otherwise H-covered Si(001)-2×1, strained by −1.5% in its plane, reaction Cl* + H* → HCl(g) (recombinative desorption) at the two atoms of one dimer (Si-Cl and Si-H), 2.29 nm² cell by transition-state theory on r²SCAN+rVV10 (remark: this method missed its lab check on barriers; the products lie above the transition state; the saddle may be that of another motion) => log10(k/s⁻¹) at 400 °C -6.4, log10(k/s⁻¹) at 600 °C -1.5, log10(k/s⁻¹) at 800 °C 1.6, log10(k/s⁻¹) at 1000 °C 3.7
amorphous In-Zn-O with In:Zn = 1:1, interstitial H (charge 0; as H on metal; nearest metals Zn at 1.8 Å, Zn at 1.8 Å, Zn at 2.9 Å, Zn at 3.1 Å and In at 3.6 Å) by r²SCAN (remark: not checked against measurements; a learned potential made the glass; this form is never the stable one in HSE06) => square root of the second central moment of the full EPR spectrum due to In, Ga and H hyperfine interactions 15.8 mT, standard deviation of the complete electron paramagnetic resonance line shape from hyperfine coupling to all indium, gallium and hydrogen nuclei but the single largest contributor 9.1 mT, spin participation number divided by the number of atoms in the cell (N ≈ 160) 0.045